DFT results

β-USi2
functional: DFT-PBEsol
remark: without LO-TO splitting
highest-frequency Γ mode without LO–TO splitting: 473 1/cm

Ir2Ga2Sn (P-3m1)
functional: HSE12
remark: without LO-TO splitting
highest-frequency Γ mode without LO–TO splitting: 232 1/cm

Ba2SnSb2 (Immm)
functional: MACE-MPA-0 (machine-learned potential)
remark: without LO-TO splitting
highest-frequency Γ mode without LO–TO splitting: 111 1/cm

Pt2ZnSi (P21/m)
functional: MACE-MPA-0 (machine-learned potential)
remark: without LO-TO splitting
highest-frequency Γ mode without LO–TO splitting: 335 1/cm

LaCuSe (P4/nmm)
functional: PET-MAD-S 1.6 (machine-learned potential)
remark: without LO-TO splitting
highest-frequency Γ mode without LO–TO splitting: 215 1/cm

Y2Pd2O5 (P42/m)
functional: DFT-PBEsol
remark: without LO-TO splitting
highest-frequency Γ mode without LO–TO splitting: 609 1/cm

Nb5WCr4 (P4/mmm)
functional: PET-OMat-S (machine-learned potential)
remark: without LO-TO splitting
highest-frequency Γ mode without LO–TO splitting: 270 1/cm

ZrRhAgSn (F-43m)
functional: DFT-PBEsol
remark: without LO-TO splitting
highest-frequency Γ mode without LO–TO splitting: 169 1/cm

ZrTe2 (P-3m1)
functional: PET-OMAD-S (machine-learned potential)
remark: without LO-TO splitting
highest-frequency Γ mode without LO–TO splitting: 223 1/cm

Pb7Si4C3 (R3m)
functional: PET-OMat-S (machine-learned potential)
remark: without LO-TO splitting
highest-frequency Γ mode without LO–TO splitting: 759 1/cm

HgBe2Te3 (Imm2)
functional: PET-OMAD-S (machine-learned potential)
remark: without LO-TO splitting
highest-frequency Γ mode without LO–TO splitting: 462 1/cm

Ti2N2S (Cmc21), uniaxially strained by -1% along [001]
functional: DFT-r2SCAN
remark: without LO-TO splitting
highest-frequency Γ mode without LO–TO splitting: 788 1/cm

cubic perovskite CsSnCl3
functional: DFT-PBEsol
remark: without LO-TO splitting
highest-frequency Γ mode without LO–TO splitting: 81 1/cm

NbTaCo3Ir (R3m)
functional: DFT-HSE06
remark: doubtful; without LO-TO splitting
highest-frequency Γ mode without LO–TO splitting: 381 1/cm

PdNi4In (P-6m2)
functional: SevenNet-l3i5 (machine-learned potential)
remark: without LO-TO splitting
highest-frequency Γ mode without LO–TO splitting: 242 1/cm

Cd3SbCl3 (Pm-3m)
functional: PET-OMat-S (machine-learned potential)
remark: without LO-TO splitting
highest-frequency Γ mode without LO–TO splitting: 147 1/cm